Compound, System, Theory, Total nitrogen spin population [electrons], Total silicon spin population [electrons]
β-Si3N4, "silicon–nitrogen divacancy (VSi–VN), +1 charge state, total spin 1, N site with 3 bonds to Si averaging 1.73 Å, approximate point group C1", DD-PBE0 on HSE06 geometries, 1.96, 0.04